Calculated properties

Within optB88-vdW//rev-vdW-DF2, the reaction Ru(cymene)(chd)* → Ru(cymene)* + chd* on Ru(0001) (chd: 1,3-cyclohexadiene, cymene: p-cymene) (remark: this method puts whole depositions too far uphill) is found to have a reaction energy (each species adsorbed separately) of -2.50 eV.